DFT results

Task: estimate the r2SCAN+SOC result for tin-site bismuth in SnGaIrCa (space group Cmc2_1, no. 36) (1 in 8).
Answer: average DOS within approximately ±0.4 eV of the Fermi level 0.418 states/eV per atom

Q: What does PBEsol give for Al2NiTi (space group P4/mmm, no. 123)?
A: The average DOS within approximately ±0.2 eV of the Fermi level is 0.507 states/eV per atom and the average electron speed at the Fermi level is 3.799 10⁵ m/s.